Simulation summary

1. Mn4MgS3Se2 (R3m): MACE-MPA-0 (machine-learned potential) (remark: not the ground state) C44 9.80 GPa, VRH Poisson's ratio 0.371, polycrystalline longitudinal elastic wave velocity vl 4.073 km s⁻¹, polycrystalline transverse sound velocity 1.845 km s⁻¹, Debye temperature from elastic wave velocities 213.8 K
2. NiTiGe (P-6m2): PET-OMat-S (machine-learned potential) C44 71.96 GPa, VRH Poisson's ratio 0.268, polycrystalline longitudinal elastic wave velocity vl 5.896 km s⁻¹, polycrystalline transverse sound velocity 3.322 km s⁻¹, Debye temperature from elastic wave velocities 457.7 K
3. PbNiLu (P6_3mc): PET-OMat-S (machine-learned potential) C44 49.49 GPa, VRH Poisson's ratio 0.312, polycrystalline longitudinal elastic wave velocity vl 3.268 km s⁻¹, polycrystalline transverse sound velocity 1.707 km s⁻¹, Debye temperature from elastic wave velocities 206.4 K
4. IrFe3 (P4/mmm): PET-OMat-S (machine-learned potential) C44 117.6 GPa, VRH Poisson's ratio 0.295, polycrystalline longitudinal elastic wave velocity vl 5.031 km s⁻¹, polycrystalline transverse sound velocity 2.714 km s⁻¹, Debye temperature from elastic wave velocities 385.5 K
5. AlNi5Co (I4mm): PET-OMat-S (machine-learned potential) C44 130.9 GPa, VRH Poisson's ratio 0.299, polycrystalline longitudinal elastic wave velocity vl 6.115 km s⁻¹, polycrystalline transverse sound velocity 3.274 km s⁻¹, Debye temperature from elastic wave velocities 487.3 K
6. GaLa2Te (R-3m): SevenNet-l3i5 (machine-learned potential) (remark: doubtful: it relaxed to a cell whose proportions differ from the given one's by over 8%) C44 39.10 GPa, VRH Poisson's ratio 0.308, polycrystalline longitudinal elastic wave velocity vl 3.475 km s⁻¹, polycrystalline transverse sound velocity 1.829 km s⁻¹, Debye temperature from elastic wave velocities 188.9 K
7. RuNi3Al4 (P4/mmm): PET-OMat-S (machine-learned potential) C44 121.4 GPa, VRH Poisson's ratio 0.275, polycrystalline longitudinal elastic wave velocity vl 6.675 km s⁻¹, polycrystalline transverse sound velocity 3.718 km s⁻¹, Debye temperature from elastic wave velocities 532.0 K
8. Cd3Be2Se3Te2 (R3m): PET-OMat-S (machine-learned potential) C44 15.79 GPa, VRH Poisson's ratio 0.333, polycrystalline longitudinal elastic wave velocity vl 3.612 km s⁻¹, polycrystalline transverse sound velocity 1.808 km s⁻¹, Debye temperature from elastic wave velocities 201.5 K
9. SnFe6Ge (P4/mmm): MACE-MPA-0 (machine-learned potential) C44 104.3 GPa, VRH Poisson's ratio 0.333, polycrystalline longitudinal elastic wave velocity vl 5.218 km s⁻¹, polycrystalline transverse sound velocity 2.613 km s⁻¹, Debye temperature from elastic wave velocities 371.0 K
10. Cs3InF4 (R3m): SevenNet-l3i5 (machine-learned potential) C44 6.50 GPa, VRH Poisson's ratio 0.281, polycrystalline longitudinal elastic wave velocity vl 2.258 km s⁻¹, polycrystalline transverse sound velocity 1.245 km s⁻¹, Debye temperature from elastic wave velocities 135.0 K
11. Sn5STe4 (R-3m): MACE-MPA-0 (machine-learned potential) C44 32.19 GPa, VRH Poisson's ratio 0.285, polycrystalline longitudinal elastic wave velocity vl 3.333 km s⁻¹, polycrystalline transverse sound velocity 1.828 km s⁻¹, Debye temperature from elastic wave velocities 193.0 K
12. Zn3MgSTe3 (R3m): PET-OMat-S (machine-learned potential) C44 17.44 GPa, VRH Poisson's ratio 0.304, polycrystalline longitudinal elastic wave velocity vl 3.828 km s⁻¹, polycrystalline transverse sound velocity 2.032 km s⁻¹, Debye temperature from elastic wave velocities 221.9 K
13. InLuO3 (R3c): HSE06 hybrid DFT C44 69.41 GPa, VRH Poisson's ratio 0.319, polycrystalline longitudinal elastic wave velocity vl 5.515 km s⁻¹, polycrystalline transverse sound velocity 2.846 km s⁻¹, Debye temperature from elastic wave velocities 401.1 K
14. FeAgCu2 (I-4m2): EAM (force field) C44 43.76 GPa, VRH Poisson's ratio 0.399, polycrystalline longitudinal elastic wave velocity vl 3.972 km s⁻¹, polycrystalline transverse sound velocity 1.627 km s⁻¹, Debye temperature from elastic wave velocities 229.6 K
15. W3MoCu2Al10 (P4/mmm): EAM (force field) C44 44.10 GPa, VRH Poisson's ratio 0.374, polycrystalline longitudinal elastic wave velocity vl 4.780 km s⁻¹, polycrystalline transverse sound velocity 2.147 km s⁻¹, Debye temperature from elastic wave velocities 285.3 K
16. LaGeBi2 (P4/mmm): PET-OMat-S (machine-learned potential) C44 21.49 GPa, VRH Poisson's ratio 0.348, polycrystalline longitudinal elastic wave velocity vl 3.035 km s⁻¹, polycrystalline transverse sound velocity 1.466 km s⁻¹, Debye temperature from elastic wave velocities 160.3 K